Simulation summary

SnTaMoSe6 (P3m1), at 4 GPa
functional: r²SCAN
density of states within about 0.2 eV of the Fermi level: 0.328 states/eV per atom

SnNiAg2 (Pm)
functional: GGA-PBEsol
density of states within about 0.2 eV of the Fermi level: 0.409 states/eV per atom

Co2IrSi6 (P-3m1)
functional: GGA-PBE
density of states within about 0.2 eV of the Fermi level: 0.313 states/eV per atom

CdI2-type PtSe2
functional: r²SCAN
density of states within about 0.2 eV of the Fermi level: 0.196 states/eV per atom
mean Fermi velocity: 4.655 10⁵ m/s

SnPbLi2 (P4/mmm), +1.5% uniaxial strain along [110]
functional: GGA-PBE
remark: doubtful: the k-mesh, or the interpolation on it, may be too coarse
density of states within about 0.2 eV of the Fermi level: 0.397 states/eV per atom
mean Fermi velocity: 9.995 10⁵ m/s

Nb2WMo3 (Cmm2), -3% biaxial strain in the (001) plane
functional: PW91
density of states within about 0.2 eV of the Fermi level: 0.535 states/eV per atom

FeCoN2 (P-4m2), +1.6% biaxial strain in the (001) plane
functional: GGA-PBEsol
density of states within about 0.2 eV of the Fermi level: 0.657 states/eV per atom
mean Fermi velocity: 3.354 10⁵ m/s
energy relative to the unstrained cell: 4.269 meV/atom
mean in-plane stress, positive in tension: 4.420 GPa

Ta3PtSi4 (Pm)
functional: r²SCAN
density of states within about 0.2 eV of the Fermi level: 0.468 states/eV per atom

Ru2Pt (C2/c)
functional: GGA-PBE
density of states within about 0.2 eV of the Fermi level: 1.058 states/eV per atom
Drude plasma energy (mean over directions): 4.731 eV
resistivity times mean free path, ρλ (mean over directions): 8.115 10⁻¹⁶ Ω m²

InCu3 (Pm-3m), on the lattice of Ag3In
functional: rSCAN
density of states within about 0.2 eV of the Fermi level: 0.335 states/eV per atom
mean Fermi velocity: 11.26 10⁵ m/s

CuCo (Pmm2)
functional: GGA-PBEsol
density of states within about 0.2 eV of the Fermi level: 1.080 states/eV per atom
spin polarisation near the Fermi level: -68.68 %
largest spin moment on one atom: 1.537 μB

Co2Rh (C2/m)
functional: rSCAN
density of states within about 0.2 eV of the Fermi level: 0.926 states/eV per atom
spin polarisation near the Fermi level: -61.49 %
largest spin moment on one atom: 1.994 μB

ReSSe (R3m)
functional: PBE+D3(BJ)
density of states within about 0.2 eV of the Fermi level: 0.692 states/eV per atom
mean Fermi velocity: 3.512 10⁵ m/s

VZrSiGe (Pmm2)
functional: LDA
density of states within about 0.2 eV of the Fermi level: 0.553 states/eV per atom

SnCuO3 (R-3)
functional: r²SCAN
density of states within about 0.2 eV of the Fermi level: 0.600 states/eV per atom
spin polarisation near the Fermi level: -100 %
largest spin moment on one atom: 0.658 μB

ReWS3Te, 2D slab
functional: WC
density of states within about 0.2 eV of the Fermi level: 0.577 states/eV per atom